First-principles data

formula & symmetry & system & functional & remark & result \\
\hline
BaAlGe & P-6m2 & neutral Al vacancy, 24-atom cell, from the pure elements & PET-OMat-S (machine-learned potential) & - & formation energy 0.89 eV \\
Bi3SbSeTe5 & Cm & - & LDA & doubtful: it includes the strain energy of another functional's geometry & formation energy -0.18 eV/atom \\